Calculated properties

Calculations on Zr-site Mg (MgZr) in monoclinic ZrO2 (space group P21/c) with HSE06 (remark: the host's gap may be too narrow) yield a charge-state transition level (0/2−) referenced to the VBM of 1.38 eV and a charge-state transition level (0/2−) under the CBM of 3.89 eV.